Simulation summary

optB88-vdW gives HfS2SeTe3Zr2 (space group Cm) (remark: doubtful: it includes the strain energy of another functional's geometry) a formation energy referenced to the Cm phases of HfZr2S2Se4 and HfZr2S2Te4 of 2.546 meV/atom.